hafnium zirconium niobium oxide HfZr2NbO8 in Pmm2, -1.5% uniaxial strain along [100] | PBEsol | longest distance from Hf to its first shell of neighbours: 2.064 Å | mean transverse strain: 0.515 %
hafnium zirconium nitride HfZrN2 in Pmmn, +1% biaxial strain in the (001) plane | r2SCAN | longest distance from Hf to its first shell of neighbours: 2.275 Å | strain normal to the (001) plane: -0.521 %
HfTi3Si3Ge in Pm, +0.8% biaxial strain in the (010) plane | PBEsol | longest distance from Hf to its first shell of neighbours: 2.934 Å | strain normal to the (010) plane: -0.619 %
HfZr2TiN4 in C2/m, +2% uniaxial strain along [001] | r2SCAN | longest distance from Hf to its first shell of neighbours: 2.229 Å | mean transverse strain: -0.519 %
Hf2TiS3Se3 in Cm, -0.75% biaxial strain in the (001) plane | r2SCAN+D3(BJ) | longest distance from Hf to its first shell of neighbours: 2.643 Å | strain normal to the (001) plane: 0.356 %
Hf2WTiO8 in Cmm2, -2.4% uniaxial strain along [001] | PBEsol | longest distance from Hf to its first shell of neighbours: 2.093 Å | mean transverse strain: 0.817 %
lead hafnium tin oxide Pb2HfSnO6 in Pmm2, +2% biaxial strain in the (010) plane | r2SCAN | longest distance from Hf to its first shell of neighbours: 2.135 Å | strain normal to the (010) plane: -1.436 %
HfZrO4 in P21/m, +1.2% biaxial strain in the (010) plane | PBE | longest distance from Hf to its first shell of neighbours: 2.089 Å | strain normal to the (010) plane: -0.934 %
hafnium tantalum germanide HfTa2Ge6 in C222, -2% biaxial strain in the (100) plane | r2SCAN | longest distance from Hf to its first shell of neighbours: 2.880 Å | strain normal to the (100) plane: 0.905 %
hafnium tantalum carbide HfTaC2 in P2/m, +1.2% uniaxial strain along [100] | PBE | longest distance from Hf to its first shell of neighbours: 2.326 Å | mean transverse strain: -0.260 %
hafnium zirconium titanium silicide HfZrTi2Si4 in Pm, +1.2% biaxial strain in the (001) plane | PBEsol | longest distance from Hf to its first shell of neighbours: 2.811 Å | strain normal to the (001) plane: -0.990 %
HfMoS4 in Pm, -1% biaxial strain in the (001) plane | PBE+D3(BJ) | longest distance from Hf to its first shell of neighbours: 2.559 Å | strain normal to the (001) plane: 0.523 %
hafnium niobium nitride HfNb4N5 in Immm, at 10 GPa | PBEsol | longest distance from Hf to its first shell of neighbours: 2.162 Å | change in volume: -2.910 %
hafnium zirconium oxide HfZr3O8 in C222 | PBE | longest distance from Hf to its first shell of neighbours: 2.149 Å
magnesium hafnium titanium oxide MgHfTiO5 in Amm2, -3.6% uniaxial strain along [001] | PBEsol | longest distance from Hf to its first shell of neighbours: 2.182 Å | mean transverse strain: 1.143 %
Ti5HfCN5 in Cm, +0.5% uniaxial strain along [100] | PBE | longest distance from Hf to its first shell of neighbours: 2.220 Å | mean transverse strain: -0.092 %
calcium hafnium oxide CaHf2O5 in Cmcm, +1.5% biaxial strain in the (001) plane | r2SCAN | longest distance from Hf to its first shell of neighbours: 2.303 Å | strain normal to the (001) plane: -1.163 %
strontium hafnium titanium oxide Sr2HfTiO6 in Pmm2, -3% biaxial strain in the (100) plane | PBEsol | longest distance from Hf to its first shell of neighbours: 2.038 Å | strain normal to the (100) plane: 1.617 %
Pb3ZrHfSnO9 in Pm, +0.5% uniaxial strain along [100] | PBEsol | longest distance from Hf to its first shell of neighbours: 2.189 Å | mean transverse strain: -0.124 %
hafnium titanium silicide HfTiSi4 in Amm2, +1% uniaxial strain along [100] | PBEsol | longest distance from Hf to its first shell of neighbours: 2.950 Å | mean transverse strain: -0.284 %
hafnium tin sulfide HfSnS4 in Cmmm, -1% biaxial strain in the (001) plane | PBE | longest distance from Hf to its first shell of neighbours: 2.558 Å | strain normal to the (001) plane: 0.812 %
hafnium titanium nitride HfTi4N5 in Immm, at 4 GPa | PBE | longest distance from Hf to its first shell of neighbours: 2.197 Å | change in volume: -1.438 %
Hf5Nb3 intermetallic in Pm, at 10 GPa | LDA | longest distance from Hf to its first shell of neighbours: 3.078 Å | change in volume: -6.451 %
hafnium titanium nitride HfTiN2 in Pmmn, +1.5% biaxial strain in the (001) plane | PBE | longest distance from Hf to its first shell of neighbours: 2.263 Å | strain normal to the (001) plane: -0.913 %
hafnium titanium germanide HfTiGe2 in Pmma, +1% biaxial strain in the (001) plane | PBEsol | longest distance from Hf to its first shell of neighbours: 3.057 Å | strain normal to the (001) plane: -1.414 %
hafnium platinum sulfide HfPtS4 in P2/m, +1.5% biaxial strain in the (100) plane | r2SCAN+D3(BJ) | longest distance from Hf to its first shell of neighbours: 2.544 Å | strain normal to the (100) plane: -1.307 %
Hf2ZrV intermetallic in Imm2, +1% biaxial strain in the (001) plane | PBE | longest distance from Hf to its first shell of neighbours: 3.667 Å | strain normal to the (001) plane: -1.370 %
erbium hafnium carbide ErHfC4 in Pmmm, +1% biaxial strain in the (010) plane | PBEsol | longest distance from Hf to its first shell of neighbours: 2.393 Å | strain normal to the (010) plane: -0.554 %
Hf4Ti4Si5 in Cmmm, -1.5% biaxial strain in the (001) plane | PBE | longest distance from Hf to its first shell of neighbours: 3.260 Å | strain normal to the (001) plane: 1.464 %
HfTiV2O8 in C222, -1% biaxial strain in the (010) plane | PBEsol | longest distance from Hf to its first shell of neighbours: 2.116 Å | strain normal to the (010) plane: 1.594 %
hafnium tungsten oxide Hf3WO8 in Cmmm, -1% biaxial strain in the (001) plane | PBE | longest distance from Hf to its first shell of neighbours: 2.114 Å | strain normal to the (001) plane: 0.904 %
hafnium titanium nitride HfTi3N4 in Cmmm, +2% biaxial strain in the (001) plane | PBEsol | longest distance from Hf to its first shell of neighbours: 2.216 Å | strain normal to the (001) plane: -1.274 %